Simulation summary

With r2SCAN+D3(BJ)-ATM, we obtain for PdSe6I2 (P-1) a cell volume per atom of 29.2 A^3/atom.